OH-terminated α-cristobalite SiO2(101) with 4.9 OH nm⁻² as single silanols, reaction Al-O-H* + GaMe3 → Al-O-GaMe2* + CH4 (next cycle's ligand exchange; following O-H* + AlMe3 → O-AlMe2* + CH4 and then O-AlMe2* + H2O → O-AlMe(OH)* + CH4 and then O-AlMe(OH)* + H2O → O-Al(OH)2* + CH4; the grafted Al is bonded to one O and one OH of the surface), lateral cell size 1.63 nm²
functional: HSE06-D3(BJ)//r2SCAN+rVV10
remark: r2SCAN+rVV10 missed its lab check on barriers; the reference surface relaxed to a lower form; the starting fragment isn't quite the equation's
E(TS) − E(adsorbed reactants): 0.59 eV
transition-state energy relative to the separated reactants: -0.49 eV
reverse activation energy relative to the adsorbed products: 1.66 eV